Simulation summary

[r2SCAN] Rh2AuZn3 (Cmmm): electronic density of states near the Fermi level (within about 0.2 eV) = 0.189 states/eV per atom
[PBEsol] CdCo2O3 (P3m1) (remark: not the ground state; without LO-TO splitting): maximum zone-center phonon frequency (no LO-TO splitting) = 504 1/cm
[vdW-DF-C09] FeCoSn4 (I422): total magnetic moment per atom = 0.34 μB per atom
[CAM-B3LYP] CaS3 (P-421m): calculated E_g = 5.79 eV
[HSE06] ScGa2AlN4 (P-42m): calculated E_g = 3.82 eV
[MS1] TaFePtPd (I-4m2), -1% biaxial strain parallel to (001): electronic density of states near the Fermi level (within about 0.2 eV) = 0.450 states/eV per atom, ⟨v_F⟩ = 4.146 10⁵ m/s, degree of spin polarisation around E_F = -30.15 %, maximum local spin moment = 2.208 Bohr magnetons, ΔE vs. the undeformed cell = 3.565 meV/atom, average in-plane stress (tensile positive) = -3.897 GPa
[PBEsol] Ru4RhAl5 (P4/mmm): heat of formation = -0.74 eV atom⁻¹
[BEEF-vdW] GaAl3N4 (R3m), -1% biaxial strain in the (0001) plane: mean atomic volume = 10.8 Å³ per atom
[r2SCAN] BaSr5Si2O10 (Fmm2), -3.6% biaxial strain in (001), no Poisson relaxation: low-frequency dielectric constant = 14.9
[BEEF-vdW] YHfPt4Ga2 (P-6m2): mean atomic volume = 18.4 Å³ per atom
[PET-OMat-S (machine-learned potential)] BaPtAl2 (R3m): lowest Γ-point phonon frequency excluding acoustic modes (imaginary reported as negative) = 55.45 1/cm
[MACE-MPA-0 (machine-learned potential)] La2Co2I (P-6m2): bulk modulus = 47 GPa
[PBEsol] ZrTiHf2O8 (C222): lowest Γ-point phonon frequency excluding acoustic modes (imaginary reported as negative) = 94.85 1/cm, mean κ_lat (T = 300 K) = 7.632 W/mK, average lattice thermal conductivity of the isotopically pure crystal at room temperature = 7.659 W/mK
[MACE-MPA-0 (machine-learned potential)] Ru2Ga2Ge (P-3m1): bulk modulus = 135 GPa
[MACE-MPA-0 (machine-learned potential)] InGa2BSb4 (Pm), +1% biaxial strain parallel to (001): mean atomic volume = 28.7 Å³ per atom
[PBEsol] NbPt (P4/mmm): electronic density of states near the Fermi level (within about 0.2 eV) = 0.578 states/eV per atom, ⟨v_F⟩ = 6.292 10⁵ m/s, Hill shear modulus = 127.6 GPa, VRH-averaged elastic modulus E = 328.4 GPa, elastic stiffness constant C11 = 470.9 GPa, elastic stiffness constant C12 = 95.98 GPa
[r2SCAN] Hg2Zn4Se3Te3 (P3m1): heat of formation = -0.50 eV atom⁻¹
[vdW-DF-cx] TiV2Ir (F-43m): electronic density of states near the Fermi level (within about 0.2 eV) = 0.727 states/eV per atom, ⟨v_F⟩ = 3.764 10⁵ m/s
[HSE06] Ni3Pd3In2Sn4 (Imm2): heat of formation = -0.46 eV atom⁻¹
[MACE-MPA-0 (machine-learned potential)] Sc2GeO (P63/mmc): elastic stiffness constant C44 = 55.69 GPa, ν_H = 0.305, polycrystalline P-wave velocity = 6.342 km/s, polycrystalline transverse sound velocity = 3.358 km/s, Debye temperature derived from elastic moduli = 448.5 K
[r2SCAN] TiCuSi2 (P4/nmm): heat of formation = -0.44 eV atom⁻¹
[HSE06+D3] SiH3I (Pmn21): mass per unit volume = 2.390 g/cm3, mean nearest-neighbor separation = 1.671 Å, a-axis length = 7.425 Å, b lattice parameter = 6.306 Å, c-axis lattice parameter = 4.689 Å, mean first-shell distance at the I site = 2.442 Å
[LDA] Ba2CoAgN (P4/mmm): electronic density of states near the Fermi level (within about 0.4 eV) = 0.507 states/eV per atom
[HSE06] HgZnSTe (R3m): calculated E_g = 0.00 eV